Calculated properties

r2SCAN on HSE06 geometries predicts that the Ti(Hf)-Lu(Hf) associate in baddeleyite-type HfO₂ (charge 0, spin 1/2, about C1 symmetry, nucleus: Ti with 7 O at 1.82 to 2.24 Å, part of the defect, 2.08 Å from the atom with the most spin) (remark: transition-metal guests' couplings missed their lab check; the orbital term is left out, and may be large; in a test radical the isotropic part was over 25% off the all-electron value) has a ⁴⁷Ti anisotropic hyperfine coupling b (A∥ = a + 2b) of -0.24 MHz.